Computed values

r2SCAN meta-GGA predicts that an O atom (bonded to 3 Ga; 3.29 Å from the defect) at an O vacancy (charge 0; the missing O was bonded to 1 In, 2 Ga and 1 Zn; nearest metals Ga at 1.5 Å, Ga at 1.7 Å, Zn at 2.2 Å, In at 2.4 Å and Ga at 3.5 Å) in amorphous InGaZnO4 (remark: such values missed their lab check; a learned potential made the glass) has a NQCC C_Q for ¹⁷O of 5.48 MHz and an EFG asymmetry parameter η of 0.39.